DFT results

According to LDA, the (010) surface of CuCd2GaS4 (Cm) (5.8 Å thin film) has an EA of 4.29 eV.

At the PBEsol+SOC level, rocksalt uranium arsenide shows a DOS within ~0.4 eV of EF of 2.588 states/eV per atom, a maximum local spin moment of 1.577 μ_B and a largest orbital moment magnitude on any atom of 2.415 μ_B. Experimentally, UAs (Fm-3m) has an ordered moment of 2.24 μB (NaCl type, for U, type IA phase, just below the 63 K moment-jump transition, neutron diffraction).